DFT results

Hf0.5Zr0.5O2 in the polar orthorhombic Pca2_1 structure with Al replacing 6.25% and Si replacing 3.12% of the cations, charge-balanced by vacancies on 1.56% of the O sites, stress-free, one quasi-random Zr15Hf14Al2SiO63 cell, single domain, axis 1 the long one and 3 along the polarization as counted from fluorite by DFT (LDA) (remark: not checked against measurements; uncertain, as one strain is very soft) → piezoelectric charge constant d33 -2.5 pm/V, piezoelectric charge constant d31 -1.8 pm/V, piezoelectric charge constant d32 -3.1 pm/V, piezoelectric charge constant d15 -10.1 pm/V, piezoelectric charge constant d24 12.3 pm/V
amorphous In-Zn mixed oxide with a molar In-to-Zn ratio of 2:1, O atom (bonded to 2 In and 1 Zn; 2.86 Å from the defect) at an O vacancy holding one H (charge +1; as H on metal; the missing O was bonded to 3 In and 1 Zn; nearest metals Zn at 1.8 Å, In at 2.1 Å, In at 2.3 Å, In at 2.6 Å and In at 3.4 Å) by LAK on r²SCAN geometries (remark: such values missed their lab check; a learned potential made the glass) → ¹⁷O C_Q 4.92 MHz
non-crystalline Al2O3 with 7.2 surface OH groups per square nanometer, reaction [C6H6N]* + Mo(PhEt)2 → [C6H6N]Mo(PhEt)* + PhEt (Mo(PhEt)2 = bis(ethylbenzene)molybdenum) at a full inhibitor layer of aniline (bound by aniline + OH* → C6H6N* + H2O; 4.5 per nm²), less one molecule per cell,, 1.11 nm² cell by r²SCAN+rVV10 (remark: not checked against measurements; one patch of a glass that a learned potential made; the slab has a lower form) → reaction energy to the fully separated products, referenced to the separated reactants 1.18 eV
one antimony atom incorporated on the nickel sublattice of NiSi at 0.3 Å below the Ni/Si-terminated (111) face, axes b < a < c, Sb relaxes off the site by BEEF-vdW on rescaled rev-vdW-DF2 geometries (remark: the same calculation in rev-vdW-DF2 missed its lab check on pure metals) → Sb_Ni defect formation energy with chemical potentials from gas-phase SbH3 minus 3/2 H2 for Sb and the ferromagnetic elemental solid for Ni -0.89 eV
dissociation of SnF⁻ into Sn and F⁻ in the gas phase by ωB97M-V//ωB97X-D3(BJ) (remark: not checked against measurements; an atom's spin-orbit lowering may be too small) → dissociation energy at 0 K 2.64 eV
Ge(100)-(2×1), with one H on each dimer atom, loss peak (mostly the Ge-H stretch of GeH bonded to three Ge) in the infrared difference spectrum (after less before, reacting groups only, field normal to the surface, 20 cm-1 line width) of the step Ge-H* + SiMe3(NMe2) → Ge-NMe2* + SiHMe3, 1.3 nm² cell by r²SCAN+rVV10 (remark: not checked against measurements; this method's intensities are noisy on Si and Ge, and weak ones by twofold or more; the product may have lower forms) → equivalent single-line IR intensity of the bleach (peak-height basis, per cell) 28 km/mol
N2H4 adsorbed on Mo(110) precovered with 2.9 (CH3)3CN per nm², 1.75 nm² cell by optB88-vdW//rev-vdW-DF2 (remark: the same calculation in rev-vdW-DF2 missed its lab check on clean surfaces) → adsorption energy E_ads (negative = bound) -0.97 eV
gaseous [GaH3]2, name: gallium trihydride dimer by B2GP-PLYP-D3(BJ)//ωB97X-D3(BJ) (remark: not checked against measurements) → IE_ad (cation made up of loosely associated fragments) 8.89 eV, adiabatic electron affinity (rearranged anion) 0.61 eV, vertical detachment energy (VDE) of the structurally rearranged anion 2.95 eV
La-substituted polar orthorhombic Hf0.5Zr0.5O2 with La on 6.25% of cation sites, having compensating vacancies on 1.56% and uncompensated vacancies on 1.56% of its O sites, stress-free, one quasi-random Hf15Zr15La2O62 cell by DFT-PBEsol (remark: not checked against measurements) → cell parameter a 5.265 angstrom, lattice constant b 5.053 angstrom, c-axis length 5.095 angstrom
single gas-phase pair of neutral Cl and Tc atoms, lowest electronic state found, relative to the separate atoms by scalar-relativistic LDA (remark: not checked against measurements) → interaction potential at an internuclear distance of 2 Å -4.384 eV
amorphous In-Ga-Zn oxide (In:Ga:Zn = 1:3:6), O atom (of a hydroxyl; neighbours Ga at 2.01 Å (which has 4 O), Zn at 2.07 Å (4 O), In at 2.27 Å (5 O); H at 1.013 Å; 1.01 Å from the defect) at interstitial H (charge +1; as a hydroxyl; nearest metals Ga at 2.4 Å, In at 2.6 Å, In at 2.6 Å, Zn at 2.7 Å and Zn at 2.9 Å), 1 eV broadening, energy scale calibrated to ZnO's measured peak by r²SCAN with a full core hole (remark: not checked against measurements; a learned potential made the glass) → maximum cross-section σ_max of the 1st of 2 O K-edge absorption peaks 0.98 Mb, O K-edge XANES peak height (absolute cross section, 2nd of 2 peaks) 1.57 Mb
acid ionization of [Ga(NH2OH)(H2O)5]³⁺ in water to H⁺ and the conjugate base [Ga(NH2OH)(OH)(H2O)4]²⁺, ligand, in any protonation state: hydroxylamine by ωB97M-V/SMD//B3LYP-D4 with 12 explicit outer waters plus a DLPNO-CCSD(T) correction found without them (remark: the same calculation in ωB97M-V/SMD missed its lab check; the method's mean absolute error on like measurements is 1.9 log units) → pKa value at 25 °C 0.8